First-principles data

Calculations on Ho6WO12 in R-3 with r2SCAN yield an average phonon frequency of the Ho atoms of 142 cm^-1, an average phonon frequency of the W atoms of 186 cm^-1 and an average phonon frequency of the O atoms of 434 cm^-1.

With r2SCAN+rVV10, we obtain for ordered Mg0.2Cd0.8Se in R3m an average phonon frequency of the Mg atoms of 243 cm^-1, an average phonon frequency of the Cd atoms of 101 cm^-1 and an average phonon frequency of the Se atoms of 145 cm^-1.

Calculations on α-Mg2V2O7 with r2SCAN yield an average phonon frequency of the Mg atoms of 308 cm^-1, an average phonon frequency of the V atoms of 414 cm^-1 and an average phonon frequency of the O atoms of 458 cm^-1.

Calculations on rock-salt CdO with r2SCAN yield a first moment of the normalized phonon density of states of 228 cm^-1, a Θ_D from the first moment of the phonon DOS of 438 K, a width of the widest forbidden frequency range between phonon bands of 10 cm^-1, a zero-point vibrational energy (ZPVE) of 42.5 meV per atom and a specific heat at constant volume at 298 K of 0.345 J/g·K. Measurements on it find a Debye temperature of 255 K (NaCl structure, diffraction, neutral-atom scattering factors, X-ray Debye-Waller factors).